Calculated properties

According to r2SCAN+SOC, Ga on the Zn site in NiZnAl4 (I422) (1 in 4) has a density of states within about 0.4 eV of the Fermi energy of 0.343 states/eV per atom. According to BLYP, K substituting for Cs in CsAgF3 (I4/mcm) (1 in 6) has a density of states within about 0.4 eV of the Fermi energy of 0.255 states/eV per atom. According to PBE, rock-salt lanthanum monoantimonide (Fm-3m) has a density of states within about 0.4 eV of the Fermi energy of 0.185 states/eV per atom. At the r2SCAN+D3(BJ) level, Zn on the Cd site in Ag5CdSn2 (Pmm2) (1 in 4) shows a density of states within about 0.4 eV of the Fermi energy of 0.254 states/eV per atom. According to AM05, a neutral Ge vacancy (site 4 of 4) in SnSi3Ge4 (P3m1) (32-atom cell) has a density of states within about 0.4 eV of the Fermi energy of 0.198 states/eV per atom. At the PBEsol level, Cu on the Ag site (14-fold site) in Mg3Ag4In (R-3m) (1 in 16) shows a density of states within about 0.4 eV of the Fermi energy of 0.261 states/eV per atom. At the PBE level, P substituting for N in rock-salt InN (Fm-3m) (1 in 16) shows a density of states within about 0.4 eV of the Fermi energy of 0.064 states/eV per atom. At the PBEsol level, YRh2Ge2 (I4/mmm) shows a density of states within about 0.4 eV of the Fermi energy of 0.476 states/eV per atom. According to WC, a Mo substitutional in hcp rhenium (P63/mmc) (1 in 36) has a density of states within about 0.4 eV of the Fermi energy of 0.849 states/eV per atom. According to PBE, Ti substituting for V in VW (Cmmm) (25% Ti) has a density of states within about 0.4 eV of the Fermi energy of 1.049 states/eV per atom. At the MS2 level, TaSi3C4 (Cm) shows a density of states within about 0.4 eV of the Fermi energy of 0.284 states/eV per atom. According to PBE, O on the N site (next to 3 Mo and 3 W) in W2MoN3 (Pmn21) (16.7% O) has a density of states within about 0.4 eV of the Fermi energy of 0.365 states/eV per atom. According to r2SCAN, hexagonal close-packed platinum (remark: doubtful) has a density of states within about 0.4 eV of the Fermi energy of 1.489 states/eV per atom. At the optB88-vdW level, Sb2AsS2 (C2/m) (remark: doubtful: the average over energy may be far from the value at the Fermi level itself, and can even change the other way) shows a density of states within about 0.4 eV of the Fermi energy of 0.029 states/eV per atom. At the r2SCAN+SOC level, Ta4BC (P4/mcc) shows a density of states within about 0.4 eV of the Fermi energy of 0.421 states/eV per atom. At the r2SCAN level, Zn substituting for Al (site 1 of 3) in MoAl5 (P6322) (1 in 30) shows a density of states within about 0.4 eV of the Fermi energy of 0.188 states/eV per atom. At the r2SCAN level, Al on the Sn site in Sn2CGe (P-4m2) (1 in 16) shows a density of states within about 0.4 eV of the Fermi energy of 0.176 states/eV per atom. According to r2SCAN+rVV10, In on the Pt site (next to 2 S and 4 Se) in Pt2SSe3 (Pm) (12.5% In) has a density of states within about 0.4 eV of the Fermi energy of 0.177 states/eV per atom. According to revTPSS, TaMoN2 (Pmm2) has a density of states within about 0.4 eV of the Fermi energy of 0.398 states/eV per atom. At the RPBE level, AlIn2GaN2As2 (P2) (remark: doubtful) shows a density of states within about 0.4 eV of the Fermi energy of 0.146 states/eV per atom. According to PBEsol, PbSi2Ge3 (P1) has a density of states within about 0.4 eV of the Fermi energy of 0.096 states/eV per atom. According to PBEsol, Pd on the Cu site in IrCoCu2Al4 (Cmm2) (1 in 8) has a density of states within about 0.4 eV of the Fermi energy of 0.114 states/eV per atom. According to PBEsol, PtPdGe2 (Pmn21) has a density of states within about 0.4 eV of the Fermi energy of 0.288 states/eV per atom. At the r2SCAN level, a neutral Ni-on-Ru antisite defect in RuNi (R-3m) (32-atom cell) shows a density of states within about 0.4 eV of the Fermi energy of 1.359 states/eV per atom. According to PBEsol, CrMoN2 (P63/mmc) has a density of states within about 0.4 eV of the Fermi energy of 0.606 states/eV per atom. At the PBE level, S on the P site (next to 3 Ta and 3 W) in TaWMoP3 (P3m1) (1 in 12) shows a density of states within about 0.4 eV of the Fermi energy of 0.444 states/eV per atom. At the r2SCAN level, SnPbSi4C3Ge3 (Cm) shows a density of states within about 0.4 eV of the Fermi energy of 0.260 states/eV per atom. According to LDA (VWN), MoTe2 (molybdenum(IV) telluride) (P21/m) has a density of states within about 0.4 eV of the Fermi energy of 0.373 states/eV per atom. At the PBEsol level, a neutral Ti vacancy (site 3 of 3) in Ti5CP4 (C2/m) (30-atom cell) shows a density of states within about 0.4 eV of the Fermi energy of 0.460 states/eV per atom. At the optB88-vdW level, a neutral Al vacancy in Zr2AlN MAX phase (32-atom cell) shows a density of states within about 0.4 eV of the Fermi energy of 0.480 states/eV per atom. According to LAK, Ti6BSi2 (P-62m) has a density of states within about 0.4 eV of the Fermi energy of 0.586 states/eV per atom. According to optB88-vdW, Se on the Te site in TaTe2 (tantalum(IV) telluride) (P63/mmc) (1 in 16) (remark: doubtful: the cells may differ in a second way, such as a distortion that only some of them made, so their differences needn't come from the stated change) has a density of states within about 0.4 eV of the Fermi energy of 0.608 states/eV per atom.